{"compound": "Bi2AlS4Cl", "space_group": "C2/m", "method": "DFT-r2SCAN", "mean Al-site bond distance (CN = 6) [Å]": 2.462}
{"compound": "Al4SSe5", "space_group": "C2/m", "method": "DFT-r2SCAN", "mean Al-site bond distance (CN = 6) [Å]": 2.553}
{"compound": "Al5Te6", "space_group": "C2/m", "method": "DFT-PBEsol", "mean Al-site bond distance (CN = 6) [Å]": 2.848}
{"compound": "CsCdAlP2", "space_group": "C2/m", "method": "DFT-r2SCAN", "mean Al-site bond distance (CN = 6) [Å]": 2.648}
{"compound": "Na2AlScTe4", "space_group": "P2/m", "method": "DFT-PBEsol", "mean Al-site bond distance (CN = 6) [Å]": 2.825}
{"compound": "InAl3STe5", "space_group": "Cm", "method": "r2SCAN+rVV10", "mean Al-site bond distance (CN = 6) [Å]": 2.974}
{"compound": "NiAl2S4", "space_group": "C2/m", "method": "DFT-PBEsol", "remark": "not the ground state; doubtful", "mean Al-site bond distance (CN = 6) [Å]": 2.407}
{"compound": "Al5S6", "space_group": "C2/m", "method": "DFT-r2SCAN", "mean Al-site bond distance (CN = 6) [Å]": 2.498}
{"compound": "Al2Zr2Se3S3", "space_group": "Pm", "method": "DFT-r2SCAN", "mean Al-site bond distance (CN = 6) [Å]": 2.509}